HSE06 ΔSCF on r2SCAN+rVV10 geometries run on gaseous hafnium tetrabromide (HfBr4), Hf atom (bonded to 4 Br), one molecule in free space (remark: its lab check passed, but lacked some of these elements; its calibration, in a metal, may not carry over; less sure for a transition metal in a compound) finished: hafnium 4f7/2 ionisation energy referred to the vacuum level and calibrated against one measured line = 23.88 eV
HSE06 ΔSCF on r2SCAN+rVV10 geometries run on amorphous HfO2 with 6.7 OH per nm², surface Hf atom (bonded to 7 O; 2.5 Å below the adsorbate-free surface's top heavy atom) beside intact adsorbed ZrCp(NMe2)3, coverage 0.84 per nm² (remark: its lab check passed, but had no case like this; one small patch, and a learned potential made the glass; its calibration, in a metal, may not carry over; a bond of the surface opens; less sure for a transition metal in a compound) finished: Hf 4f7/2 binding energy (referenced to the vacuum level of the adsorbate-free surface, calibrated to one measured line) = 21.17 eV
PBEsol ΔSCF on r2SCAN+rVV10 geometries run on hydroxylated α-cristobalite SiO2(101) (single silanols, 4.9 OH/nm²), Hf atom (in C6H20Hf2N3O3; bonded to 2 O and 3 N) of the adsorbed product of the step Hf-O-H* + Hf(NMe2)4 → Hf-O-Hf(NMe2)3* + HNMe2 (earlier: HfCl4 binds at O-H and loses Cl as HCl, then H2O replaces the grafted group's Cl with OH, releasing HCl (three times)), adsorbed at an areal density of 0.61/nm² (remark: its lab check passed, but had no case like this; its calibration, in a metal, may not carry over; the product may have lower forms; less sure for a transition metal in a compound) finished: Hf 4f7/2 binding energy (referenced to the vacuum level of the adsorbate-free surface, calibrated to one measured line) = 20.43 eV
HSE06 ΔSCF on r2SCAN+rVV10 geometries run on gaseous dichlorobis(cyclopentadienyl)hafnium (HfCp2Cl2), Hf atom (bonded to 2 Cl and 10 C), isolated molecule (remark: its lab check passed, but lacked some of these elements; its calibration, in a metal, may not carry over; less sure for a transition metal in a compound) finished: hafnium 4f7/2 ionisation energy referred to the vacuum level and calibrated against one measured line = 22.08 eV
HSE06 ΔSCF on r2SCAN+rVV10 geometries run on monoclinic ZrO2(-111) hydroxylated to 4.5 bridged OH groups/nm², Hf atom (in C6H18HfN3; bonded to 3 N, and to 2 O of the surface) of the adsorbed product of the step O-H* + Hf(NMe2)4 → O-Hf(NMe2)3* + HNMe2, adsorbed at an areal density of 0.75/nm² (remark: its lab check passed, but had no case like this; its calibration, in a metal, may not carry over; the product may have lower forms; less sure for a transition metal in a compound) finished: Hf 4f7/2 binding energy (referenced to the vacuum level of the adsorbate-free surface, calibrated to one measured line) = 20.08 eV
r2SCAN ΔSCF on r2SCAN+rVV10 geometries run on β-Si3N4(0001) (6.0 OH/nm², 6.0 NH/nm²), Hf atom (in C6H18HfN3; bonded to 3 N, and to O of the surface) of the adsorbed product of the step O-H* + Hf(NMe2)4 → O-Hf(NMe2)3* + HNMe2, adsorbed at an areal density of 0.67/nm² (remark: its lab check passed, but had no case like this; the surface is metastable, as it has a lower form; its calibration, in a metal, may not carry over; the product may have lower forms; less sure for a transition metal in a compound) finished: Hf 4f7/2 binding energy (referenced to the vacuum level of the adsorbate-free surface, calibrated to one measured line) = 20.80 eV
PBEsol ΔSCF on r2SCAN+rVV10 geometries run on OH/H-terminated Si(100)-(2×1) (one of each per dimer, all OH on the same side of the dimer row), Hf atom (bonded to 4 Cl, and to 2 O of the surface) of intact adsorbed HfCl4, adsorbed at an areal density of 0.85/nm² (remark: its lab check passed, but had no case like this; its calibration, in a metal, may not carry over; less sure, as electrons probably drifted into a level that the hole pulls down; less sure for a transition metal in a compound) finished: Hf 4f7/2 binding energy (referenced to the vacuum level of the adsorbate-free surface, calibrated to one measured line) = 21.32 eV
HSE06 ΔSCF on r2SCAN+rVV10 geometries run on bare β-Ga2O3(010), Hf atom (in Cl3Hf; bonded to 3 Cl, and to 2 O of the surface) of the adsorbed product of the step HfCl4 → HfCl3* + Cl*, coverage 0.73 per nm² (remark: its lab check passed, but had no case like this; the surface is metastable, as it has a lower form; its calibration, in a metal, may not carry over; the product may have lower forms; less sure for a transition metal in a compound) finished: Hf 4f7/2 binding energy (referenced to the vacuum level of the adsorbate-free surface, calibrated to one measured line) = 23.01 eV
r2SCAN ΔSCF on r2SCAN+rVV10 geometries run on bare Mo(110) slab, Hf atom (bonded to 4 I, and to 4 Mo of the surface) of intact adsorbed HfI4, adsorbed at an areal density of 0.89/nm² (remark: its lab check passed, but had no case like this; partly dissociated, with a bond stretched by over 18%; its calibration, in a metal, may not carry over; less sure for a transition metal in a compound) finished: Fermi-referenced Hf 4f7/2 XPS binding energy calibrated to a single measured peak = 15.10 eV
PBEsol ΔSCF on r2SCAN+rVV10 geometries run on AlN(10-10) with one OH on each surface Al atom and one H on each surface N atom, Hf atom (bonded to 4 Cl, and to 2 O of the surface) of intact adsorbed HfCl4, adsorbed at an areal density of 1.08/nm² (remark: its lab check passed, but had no case like this; the surface is metastable, as it has a lower form; its calibration, in a metal, may not carry over; less sure for a transition metal in a compound) finished: Hf 4f7/2 binding energy (referenced to the vacuum level of the adsorbate-free surface, calibrated to one measured line) = 21.48 eV
r2SCAN ΔSCF on r2SCAN+rVV10 geometries run on hydroxylated α-Al2O3 (0001) facet with bridge-bonded OH at a surface concentration of 15.3/nm², Hf atom (bonded to 4 F, and to 3 O of the surface) of intact adsorbed HfF4, adsorbed at an areal density of 0.73/nm² (remark: its lab check passed, but had no case like this; its calibration, in a metal, may not carry over; less sure for a transition metal in a compound) finished: Hf 4f7/2 binding energy (referenced to the vacuum level of the adsorbate-free surface, calibrated to one measured line) = 20.85 eV
r2SCAN ΔSCF on r2SCAN+rVV10 geometries run on OH/H-terminated Ge(100)-(2×1) (one of each per dimer, all OH on the same side of the dimer row), Hf atom (in C9H24HfN3; bonded to 3 N, and to O of the surface) of the adsorbed product of the step O-H* + Hf(NEtMe)4 → O-Hf(NEtMe)3* + HNEtMe, adsorbed at an areal density of 0.78/nm² (remark: its lab check passed, but had no case like this; its calibration, in a metal, may not carry over; the product may have lower forms; less sure for a transition metal in a compound) finished: Hf 4f7/2 binding energy (referenced to the vacuum level of the adsorbate-free surface, calibrated to one measured line) = 19.96 eV
r2SCAN ΔSCF on r2SCAN+rVV10 geometries run on hydroxylated bixbyite In2O3(111), with 3.4 bridging OH per nm², Hf atom (in C9H24HfN3; bonded to 3 N, and to 2 O of the surface) of the adsorbed product of the step O-H* + Hf(NEtMe)4 → O-Hf(NEtMe)3* + HNEtMe, coverage 0.56 per nm² (remark: its lab check passed, but had no case like this; its calibration, in a metal, may not carry over; the product may have lower forms; less sure for a transition metal in a compound) finished: Hf 4f7/2 binding energy (referenced to the vacuum level of the adsorbate-free surface, calibrated to one measured line) = 19.37 eV
HSE06 ΔSCF on r2SCAN+rVV10 geometries run on GaN(0001) with OH (θ = 3/4) and H2O (θ = 1/4) coadsorbed on separate top-layer Ga atoms, Hf atom (in Cl3Hf; bonded to 3 Cl, and to 3 O of the surface) of the adsorbed product of the step O-H* + HfCl4 → O-HfCl3* + HCl, adsorbed at an areal density of 0.95/nm² (remark: its lab check passed, but had no case like this; the slab has an unscreened polarization field; the surface is metastable, as it has a lower form; the slab's own field lowers the top's lines by roughly 0.2 eV against the substrate's; its calibration, in a metal, may not carry over; the product may have lower forms; less sure for a transition metal in a compound) finished: Hf 4f7/2 binding energy (referenced to the vacuum level of the adsorbate-free surface, calibrated to one measured line) = 22.07 eV